## indium phosphide in F-43m, periodically ordered alloy containing 1 Si_In per 8 In lattice sites, neutral In7SiP8 cell of symmetry F-43m, in shear on (111) along [11-2], other stresses relaxed
DFT-r2SCAN results
volume strain εV under 21% applied shear strain: -2.5 %
volume strain εV under 24.5% applied shear strain: -3.2 %
volume strain εV under 28% applied shear strain: -4.0 %
volume strain εV under 31.5% applied shear strain: -4.9 %
volume strain εV under 35% applied shear strain: -5.8 %
volume strain εV under 37.1% applied shear strain: -6.4 %

## amorphous In-Ga-Zn-O (In:Ga:Zn = 1:2:1), Ga atom (bonded to 5 O; to 4 O without the defect; 2.51 Å from the defect) at interstitial H (charge +1; as a hydroxyl; nearest metals Ga at 2.5 Å, Ga at 2.5 Å, Zn at 2.9 Å, In at 3.0 Å and In at 4.0 Å)
DFT-r2SCAN results
remark: not checked against measurements; a learned potential made the glass; includes a lasting rearrangement of the glass; without the cell's charged background, about 0.2 eV higher per unit of positive charge; with the core hole its sign may differ
initial-state ΔBE(Ga 1s) vs. the Ga mean in the defect-free film: 0.43 eV
Ga 1s BE shift (initial state only, same atom, defective minus pristine): 0.22 eV

## gallium nitride, (Ca_Ga–Zn_Ga) defect complex, charge -1, spin 1/2, about Cs symmetry, nucleus: N with 4 Ga at 1.93 to 1.96 Å, 2.9 Å from the atom with the most spin, mean of 2 alike
r2SCAN on HSE06 geometries results
quadrupolar coupling constant CQ for nitrogen-14: 0.24 MHz
N↑ − N↓ in the atom's Voronoi cell: 0.044 electrons

## monoclinic IGZO in P2/m, (Li_Zn–Sn_Ga) defect complex, Ga and Zn ordered in rows, charge +1, spin 1/2, about C1 symmetry, nucleus: In with 6 O at 2.15 to 2.24 Å, 4.61 Å from the atom with the most spin
DFT-HSE06 results
quadrupolar coupling constant CQ of ¹¹⁵In: 200 MHz
electric field gradient asymmetry parameter: 0.48
N↑ − N↓ in the atom's Voronoi cell: 0.000 electrons
s-projected spin magnetization within the atom's PAW sphere: -0.001 electrons
d-projected spin magnetization within the atom's PAW sphere: 0.001 electrons

## the reaction NH3* + O* → NH2* + OH* on Al/Ru-terminated RuAl(110)
rev-vdW-DF2 results
remark: this method missed its lab check; the barrier may be too low, as DFT didn't follow the whole path
activation energy Ea (reference: reactants adsorbed separately): 1.14 eV

## gaseous Si(SiCl3), name: (trichlorosilyl)silicon
binary-encounter-Bethe (BEB) theory on G0W0 levels//ωB97X-D3(BJ) results
remark: this method missed its lab check
maximum total electron-impact ionization cross section: 17.2 Å²

## cubic boron nitride, B_N, net spin 1 μB at charge +1 and 2 μB at charge 0
DFT-r2SCAN results
remark: the spin is unsure; such barriers missed their lab check, and real ones can be far lower
Marcus barrier height for hole trapping at the defect with charge 0: 0.00 eV

## cyclo[CH2CH2CH2CH2CH2CH] adsorbed on Ir(100)
RPBE//rev-vdW-DF2 results
remark: the same calculation in rev-vdW-DF2 missed its lab check
formation energy relative to CH4(g) and H2(g): 5.62 eV

## pristine Mo(110), band of the bend of SiH bonded to three Mo (the higher in wavenumber of 2 such; one mode per cell) at the reacting site before the step Cl* + SiH3* → SiH3Cl (earlier: SiH3Cl dissociates at its bond to Cl), 1.1 nm² cell
rev-vdW-DF2 results
remark: not checked against measurements
integrated IR absorption intensity per cell, polarised along the surface normal: 0.0 km/mol

## acidic Al–As hydrolysis (cluster: Al(OH)2(H2O)-AsH2, model for: AlAs, etchant: aq. H3O⁺), 3 further explicit waters, etchant at 1 mol/L, hydrolysis
r2SCAN-D4/SMD//B3LYP-D4 results
remark: this method missed its lab check; the metal has fewer neighbors than in many solids, so may react far more easily than its film; the metal may hold too few waters; ωB97M-V's barriers on metals are below measured ones
activation free energy at 25 °C (largest rise from the reactants or any earlier minimum): 46.0 kJ mol⁻¹
lg(k/s⁻¹) per bond from Eyring theory at 25 °C and c(etchant) = 1 mol/L: 4.7

## nickel, (Co_Ni–V_Ni) defect complex, in the lowest form on its migration path
DFT-PBEsol results
remark: a rival form or path lies close; the same calculation in RPBE missed its lab check
defect relaxation volume: -3.8 Å^3

## aqueous cleavage of the Zn-O bond of Zn(OH)(H2O)2-OIn(OH)2(H2O) (a cluster model of an oxide of In, Ga, Zn or Sn, such as IGZO or ITO) by HF with H3O⁺, 3 further explicit waters, etchant at 1 mol/L, its parts already together, an alternative to the lowest path found, a path on which the metal first binds the new group
r2SCAN-D4/SMD//B3LYP-D4 results
remark: this method missed its lab check; the metal has fewer neighbors than in many solids, so may react far more easily than its film; the metal may hold too few waters; ωB97M-V's barriers on metals are below measured ones; forms with a further bridge, which can be much lower, were left out
activation free energy at 25 °C (largest rise from the reactants or any earlier minimum): 33.0 kJ mol⁻¹

## reaction Rh(C2H4)2(acac)* → Rh(C2H4)(acac)* + C2H4* on Rh(211) precovered with 11.2 B per nm², 1.78 nm² cell, acac: acetylacetonate
harmonic transition-state theory on rev-vdW-DF2 results
remark: this method missed its lab check on clean surfaces' barriers; DFT didn't follow the whole path; may be too fast, as any rise to the separated fragments isn't counted
log10 of the forward rate constant in s⁻¹ at 200 °C: 12.3
log10 of the forward rate constant in s⁻¹ at 300 °C: 12.5
log10 of the forward rate constant in s⁻¹ at 400 °C: 12.7
log10 of the fraction of gas-phase collisions with the surface that lead to reaction at 300 °C: 0.0

## titanium silicate model compound Si(OH)3-OTi(OH)3 undergoing neutral Si–O hydrolysis in aqueous medium, 3 further explicit waters, in pure water, associative path
r2SCAN-D4/SMD//B3LYP-D4 results
remark: this method missed its lab check; the change with temperature is unreliable; the metal has fewer neighbors than in many solids, so may react far more easily than its film; the metal may hold too few waters; forms with a further bridge, which can be much lower, were left out
log10 of the Eyring rate constant per bond (s⁻¹) in pure water at 80 °C: 2.8
log10 of the Eyring rate constant per bond (s⁻¹) in pure water at 160 °C: 3.5

## HZO in Pc, (F_O–Ta_Hf) defect complex, polar orthorhombic phase, Hf and Zr in alternate (001) planes, charge -1, spin 1/2, on the O site with 2 Hf and 2 Zr at a mean 2.19 Å, about C1 symmetry, nucleus: Zr with 6 O at 1.99 to 2.29 Å and 1 F at 2.33 Å, 3.88 Å from the atom with the most spin
DFT-HSE06 results
remark: hardly checked against measurements for such a metal; this charge is never the stable one; the isotropic part is numerically unsure by about 3 MHz; the isotropic part lacks core polarization
A(⁹¹Zr) principal value (smallest in magnitude): -7.20 MHz
intermediate-magnitude principal value of the ⁹¹Zr hyperfine tensor: -7.72 MHz
zirconium-91 principal hyperfine coupling (largest in magnitude): -9.92 MHz

## fluorinated β-Ga2O3(010), with 11.6 F per nm², ligand transfer F* + TiCl4 → Cl* + TiFCl3, which hands Cl to a top Ga atom (originally bonded to 3 F and 2 O; already with 1 Cl in place of as many F), 1.37 nm² cell
HSE06-D3(BJ)//r2SCAN+rVV10 results
remark: not checked against measurements; the surface is metastable, as it has a lower form
energy of the deepest well located, relative to the separated reactants: -1.96 eV